Computed values

Q: What does HSE06 on r2SCAN geometries give for an In atom (bonded to 6 O; 3.81 Å from the defect) at interstitial H (charge -1; as a hydroxyl; nearest metals Ga at 2.5 Å, In at 2.6 Å, In at 2.7 Å, Ga at 2.8 Å and In at 3.5 Å) in amorphous indium-gallium oxide (2:1 In:Ga) (remark: such values missed their lab check, which had only other elements; a learned potential made the glass; it may ionize in a larger cell; metals trap two of the electrons, and in HSE06 such forms are almost never as stable as charge +1)?
A: The ¹¹⁵In quadrupole coupling C_Q (eQV_zz/h) is -210 MHz.